Calculated properties

Q: What does r²SCAN give for nitrogen substituting for oxygen in amorphous InGaZnO₄ with a low density of 5.24 g/cm³ (½N₂ and ½O₂ reservoirs, electron chemical potential at the CBM, O site with Ga/Zn/In bonds of 1.91/1.95/2.17 Å in the defect-free cell) (remark: a learned potential made the glass; not checked against measurements, and a related check on crystals missed; one site in one model)?
A: The formation energy (charge -1) is 3.59 eV.

Task: estimate the RPBE//rev-vdW-DF2 result for adsorbed CH₃CH₂C(O)CHCHCHCH on Ru(0001) (remark: the same calculation in rev-vdW-DF2 missed its lab check).
Answer: formation energy (against CH4(g), H2O(g) and H2(g)) 7.90 eV

Q: What does r2SCAN+rVV10//rev-vdW-DF2 give for adsorbed CH₂CHCH₂ on Mo(111) (remark: the same calculation in rev-vdW-DF2 missed its lab check)?
A: The formation energy (against CH4(g) and H2(g)) is 1.73 eV.